Q: What does r2SCAN+rVV10 give for the reaction H2O(g) → OH* + H* (dissociative adsorption; OH goes to the Ga atom and H to the As atom) at two bonded surface atoms (bare Ga and bare As) on clean GaAs(111)A-2×2 (1.66 nm² cell) (remark: this method missed its lab check on barriers)?
A: The activation barrier relative to the adsorbed state is 1.25 eV, the transition-state energy relative to the separated reactants is 0.72 eV and the activation energy of the reverse reaction is 0.97 eV.

Task: estimate the r²SCAN result for a single O atom inserted into amorphous NbN (single-cell value, site of lowest energy, neighbors Nb (2.09 Å), Nb (2.15 Å), Nb (2.25 Å), Nb (2.39 Å)) (remark: a most stable site has a host atom moved to another place, and a lower one may have been missed; a learned potential made the glass).
Answer: ω_min of the three O vibrational modes in the frozen-host approximation 249 cm-1, median of the three oxygen vibration frequencies in the frozen-host approximation 360 cm-1 and highest of the three normal-mode frequencies of oxygen in a rigid host 548 cm-1

Task: estimate the RPBE result for Zn/Ti(0001) (single adatom, B step, triangular microfacet) (remark: the same calculation in r2SCAN+rVV10 missed its lab check on metal adatoms).
Answer: adsorption energy at the step foot, relative to the free atom (negative = bound) -1.455 eV

Task: estimate the LAK on r2SCAN geometries result for AlSb (F-43m) with 6.25% of the Sb atoms replaced by O (1.1×10²¹ cm⁻³) (dopants neutral and periodically arranged, cell fixed at undoped r2SCAN+rVV10, Wyckoff site symmetry 3m, no SOC) (remark: not checked against measurements).
Answer: shift of the lowest majority-spin VBM-derived level upon doping -0.224 eV, spectral weight of the lowest level of the split valence band edge (majority spin) 9 %, ΔE_VBM (doped − undoped, 2nd-lowest sublevel, maj. spin) -0.082 eV, majority-spin spectral weight of the second-lowest level of the split valence band edge 50 %, doping shift of level 3 (counted upward in energy) of the split VBM, majority spin 0.074 eV and spectral weight of level 3 (third-lowest in energy) of the split valence band edge, majority spin 18 %

Task: estimate the r2SCAN+rVV10 result for the band of the torsion of OH bonded to Mo (mixed with the bend of OH bonded to Mo; one mode per cell) at the reacting site after the step O-MoO2Cl* + H2O → O-MoO2(OH)* + HCl (earlier: MoO2Cl2 binds at O-H and loses Cl as HCl) on amorphous InGaZnO4 with 6.9 OH per nm² (1.2 nm² cell) (remark: not checked against measurements; one small patch, and a learned potential made the glass; the product may have lower forms).
Answer: per-cell infrared absorption intensity for light polarized normal to the surface 30 km/mol

Q: What does r²SCAN give for Fe interstitial in carbon-doped oxide (SiCOH) with CH3:Si = 2:3 (charge state +2, averaged over the lowest-energy site in each cell) (remark: the glass is a bond-switching model)?
A: The q_Bader(Fe) is 1.48 e and the total magnetisation is 4 μB.

Q: What does ωB97X-D3(BJ) give for the reactant complex (RC) for the ligand-exchange reaction TaH(CH3)3Cl + BH3 → TaH2(CH3)3 + BH2Cl in the gas phase (S = 0)?
A: The entropy change from the isolated reactants at 298 K and 1 bar is -167.8 J/(mol K), the additional inter-reactant Ta–B bond distance is 2.26 Å, the bond order (Mayer) of the additional Ta···B bonding interaction between the reactants is 0.69, the additional inter-reactant Ta–H bond distance is 2.09 Å, the bond order (Mayer) of the additional Ta···H bonding interaction between the reactants is 0.28 and the additional inter-reactant H–B bond distance is 1.25 Å.

Q: What does CCSD(T)//ωB97X-D3(BJ) give for the gas-phase ion-pair formation e⁻ + TiCl3(NSi2H6) → TiCl2(NSi2H6)⁺ (rearranged) + Cl⁻ + e⁻ (remark: not checked against measurements; some of this molecule's thresholds have a large triples correction)?
A: The 0 K thermochemical limit for the reaction is 7.87 eV.

Q: What does r2SCAN on r2SCAN+rVV10 geometries give for a Cl atom (bonded to Si of the surface) of reacted SiH2Cl2 (split into ClH2Si (on Si) and Cl (on Si)) on bare Si(111), with adatoms and rest atoms (2×2) (adsorption density 0.65 nm⁻²) (remark: the real surface's full reconstruction is left out; other products may be lower)?
A: The Bader effective charge of chlorine in the ground state is -0.75 e, the final-state Bader charge of Cl, including the core-hole charge is -0.03 e and the Bader electron gain ΔN of the adsorbate in response to core ionization (overestimates the transferred charge) is 0.26.

Q: What does rev-vdW-DF2 give for an ordered monolayer of the carboxylic acid C12H24O2 (R-COOH → RCOO* + ½ H2, R = undecyl) on bare Ta(110) (4.35 molecules per nm², 1 per cell) (remark: a carboxylate has bent over, and binds through its carbon too)?
A: The number of tail bonds in the gauche conformation is 0 per cell, the average number of bonds to the surface is 9 per molecule, the average O–Ta bond length (molecule–surface) is 2.32 Å and the average C–Ta bond length (molecule–surface) is 2.50 Å.

Q: What does HSE06 on r2SCAN geometries give for an O atom (bonded to 2 In and 1 Ga; 2.90 Å from the defect) at an O vacancy holding two H (charge +2; as one H on metal and a hydroxyl; the missing O was bonded to 2 In and 1 Ga; nearest metals Ga at 1.7 Å, In at 2.3 Å, In at 2.9 Å, In at 3.3 Å and Zn at 3.4 Å) in amorphous In-Ga-Zn oxide (In:Ga:Zn = 3:1:1) (remark: such values missed their lab check; a learned potential made the glass; includes a lasting rearrangement of the glass)?
A: The electric quadrupole coupling constant C_Q of the O-17 nucleus is 6.19 MHz.

Q: What does LAK on r2SCAN geometries give for an O atom (bonded to 3 In and 1 Ga at 2.09 to 2.29 Å) in non-crystalline In-Ga oxide of metal composition In:Ga = 2:1 (no defects, quench #4) (remark: such values missed their lab check; a learned potential made the glass)?
A: The electric quadrupole coupling constant C_Q of the O-17 nucleus is 2.63 MHz.

Q: What does r²SCAN give for a Ga atom (bonded to 4 O; 3.44 Å from the defect) at interstitial H (charge -1; as H on metal; nearest metals Zn at 1.6 Å, Zn at 1.8 Å, Ga at 2.5 Å, Zn at 3.1 Å and Zn at 3.3 Å) in amorphous 1:3:6 indium-gallium-zinc oxide (remark: such values missed their lab check; a learned potential made the glass; usually not the lowest form at this charge)?
A: The ⁷¹Ga C_Q is 15.7 MHz and the EFG asymmetry parameter η is 0.30.

Q: What does G0W0@ωB97X-D3(BJ)//ωB97X-D3(BJ) give for gaseous IrH(PF3)3 (name: hydridotris(trifluorophosphine)iridium) (remark: not checked against measurements)?
A: The negative of the energy of occupied level 7 relative to vacuum, counted from the highest, degenerate levels grouped is 15.8 eV, the negative of the energy of occupied level 8 relative to vacuum, counted from the highest, degenerate levels grouped is 16.0 eV, the negative of the energy of occupied level 9 relative to vacuum, counted from the highest, degenerate levels grouped is 16.1 eV, the negative of the energy of occupied level 10 relative to vacuum, counted from the highest, degenerate levels grouped is 16.6 eV, the negative of the energy of occupied level 11 relative to vacuum, counted from the highest, degenerate levels grouped is 16.8 eV and the negative of the energy of occupied level 12 relative to vacuum, counted from the highest, degenerate levels grouped is 17.8 eV.

Task: estimate the DD-PBE0 on HSE06 geometries result for tungsten replacing hafnium paired with calcium replacing hafnium (W_Hf–Ca_Hf) in m-hafnium oxide (charge -1, spin 1/2, about C1 symmetry, nucleus: Hf with 7 O at 2.03 to 2.33 Å, 3.4 Å from the atom with the most spin) (remark: hardly checked against measurements for such a metal; the isotropic part lacks core polarization).
Answer: ¹⁷⁷Hf Fermi contact hyperfine interaction 6.61 MHz and ¹⁷⁷Hf anisotropic hyperfine parameter b (A∥ = a + 2b) 0.78 MHz

Task: estimate the transition-state theory with Eckart tunneling on r2SCAN-D4//ωB97X-D3(BJ) result for the protonolysis reaction Ti(OH)3F(g) + H2O(g) → Ti(OH)4(g) + HF(g) (remark: the same calculation in ωB97M-V missed its lab check on rates).
Answer: log10 rate constant (cm3 molecule-1 s-1, 100 °C, high-P limit) -17.7, log10 rate constant (cm3 molecule-1 s-1, 200 °C, high-P limit) -16.7, log10 rate constant (cm3 molecule-1 s-1, 300 °C, high-P limit) -16.1 and log10 rate constant (cm3 molecule-1 s-1, 400 °C, high-P limit) -15.8